LaPdZn in Pnma, -1% uniaxial strain along [001] by DFT-PBEsol → density of states N(E) averaged over approximately EF ± 0.4 eV 0.659 states/eV per atom, total energy per atom referenced to zero strain 0.383 meV atom⁻¹, uniaxial stress σ (positive in tension) -0.373 GPa
Zr2Nb3CrN6 in P3m1, spins ferromagnetic by WC → density of states N(E) averaged over approximately EF ± 0.4 eV 0.411 states/eV per atom, near-EF spin polarization -4.40 %, largest single-site spin moment (m_max) 1.828 μB